{"formula": "Fe3CoNi", "sg": "Fmm2", "case": "-2.4% biaxial strain in the (100) plane", "xc": "MEAM (force field)", "total energy per atom referenced to zero strain [meV per atom]": 2.188, "direction-averaged in-plane stress σ_ip (positive for tension) [GPa]": -0.797}